DFT results

Compound & Space group & Theory & Remark & Result \\
\hline
InY$_2$B$_2$ & P$\bar{6}$m2 & DFT-r2SCAN & the magnetic order is undecided & maximum on-site magnetic moment 0.07 μ_B; magnetization 0.06 T; absolute value of the spin polarization at E$_F$ 5 %; FM stabilisation energy against the most favourable competing order 3 meV per magnetic atom \\
V$_3$Ni$_2$BiNa$_2$O$_{12}$ (101) surface & I4$_1$/acd & r2SCAN+U & may be polar & specific surface energy 1.01 J m⁻² \\